Calculated properties

rhombohedral Rb₂MnHgCl₆ [#148], (112̄0) surface, d_slab = 10.9 Å | HSE06 (remark: not the ground state) | surface energy: 0.04 J/m²
fluorite-type PtSn₂, (311) surface, d_slab = 5.8 Å | PBEsol | surface energy: 0.91 J/m²